Computed values

* CaIn2S3O (Cm), on the lattice of CaBi2S3O: r2SCAN min. optical phonon freq. at Γ (imag. as negative) -74.04 cm^-1
* Ag4SrSb2 (R-3m): PET-OMat-S (machine-learned potential) min. optical phonon freq. at Γ (imag. as negative) 43.91 cm^-1
* KLaSn2O6 (C2/m): MACE-MPA-0 (machine-learned potential) min. optical phonon freq. at Γ (imag. as negative) -48.34 cm^-1
* ZnCdMgSe3 (P63mc): r2SCAN min. optical phonon freq. at Γ (imag. as negative) 23.09 cm^-1, orientation-averaged phonon thermal conductivity at room temperature 5.929 W/(m K), in-plane (⊥ c) lattice thermal conductivity at room temperature 6.751 W/(m K), lattice thermal conductivity in the c direction at room temperature 4.285 W/(m K), mean phonon thermal conductivity κ_ph at room temperature, excluding phonon-isotope scattering 6.146 W/(m K)